HSE06@PBE gives a neutral Ge interstitial in α-quartz GeO2 [P3221] (27-atom cell) a calculated widest gap in the density of states around EF of 2.693 eV and a calculated HOMO-LUMO energy gap ΔEHL of 2.693 eV. In experiments on undoped GeO2 (hexagonal, quartz type, P3121), the band gap is 6.6 eV.